DFT results

formula	space group	system	theory	remark	result	experiment
cobalt	Fm-3m	(001) facet, 20.8 Å thick	PW91	-	vacuum work function 4.28 eV	Co (fcc, Fm-3m): work function 5 eV
schafarzikite-type zinc antimonite	-	Sn<sub>Sb</sub>, 1 out of 8	RPBE	doubtful	total spin magnetic moment of the cell 1 Bohr magnetons	-
ordered Mg<sub>0.5</sub>Zn<sub>0.5</sub>O	Cm	(010) facet, 8.3 Å thick	GGA-PBE	-	CBM depth below vacuum 3.67 eV	-
CuFe2O4	Fd-3m	-	PBE+U	-	density of electronic states g(E) within roughly 0.4 eV on either side of the Fermi level 0.415 states/eV per atom; spin polarization near the Fermi level 99.44 %; largest local magnetic moment (spin contribution) 4.088 Bohr magnetons	-
zinc-blende mercuric selenide	F-43m	(110) facet, 13.0 Å thick	SCAN	-	ionization potential (IP) 5.46 eV	HgSe (F-43m): ionisation energy 5.8 eV (photoelectric threshold)
rock-salt rubidium hydride	Fm-3m	(110) facet, 8.4 Å thick	GGA-PBEsol	-	vertical distance between the film's topmost and bottommost nuclei 6.122 Å; minimum interatomic distance 2.808 Å	-
rock-salt lanthanum monotelluride	-	(110) facet, 9.0 Å thick	SevenNet-l3i5 (machine-learned potential)	-	surface formation energy 0.56 J/m²	-
ordered Al<sub>0.5</sub>In<sub>1.5</sub>SbBi	Fmm2	atomically thin sheet, 1L nanosheet	PBE+D3(BJ)	-	avg. NN distance r<sub>NN</sub> 2.887 Å; out-of-plane distance between the outermost atoms 3.825 Å; unit-cell edge length a 8.715 Å; b lattice parameter 9.281 Å	-
K5Cl3Br2	C2/m	(100) surface, 19.9 Å film	GGA-PBE	-	surface formation energy 0.29 J/m²	-
NbMoAs2	P21/m	(010) surface, 5.2 Å film	GGA-PBE	-	vacuum work function 4.42 eV	-
zinc-blende indium bismuthide	-	(110) facet, 4.8 Å thick	PET-OMat-S (machine-learned potential)	-	surface formation energy 0.22 J/m²	-
ordered In<sub>0.375</sub>Ga<sub>0.5</sub>Al<sub>0.125</sub>As	Pm	Al<sub>Ga</sub><sup>0</sup> (site 4 of 4), 32-atom simulation cell, with respect to the elemental phases	PET-OMAD-S+D3(BJ) (machine-learned potential)	-	formation enthalpy -0.19 eV	-
ordered W<sub>0.5</sub>Mo<sub>0.5</sub>O<sub>3</sub>	Amm2	atomically thin sheet, thickness of 2 layers	LAK	doubtful	vacuum work function 7.86 eV	-
beta-quartz beryllium fluoride	-	(10-11) facet, 10.0 Å thick	SevenNet-l3i5+D3(BJ) (machine-learned potential)	-	surface formation energy 0.68 J/m²	-
ordered Hf<sub>0.5</sub>Zr<sub>0.5</sub>S<sub>2</sub>	C2/m	atomically thin sheet, 1L nanosheet	PBE+D3(BJ)	-	CBM depth below vacuum 5.27 eV	-
ScGaN2	R-3m	(11-20) surface, 9.3 Å film	GGA-PBE	-	calculated direct band gap 1.270 eV	-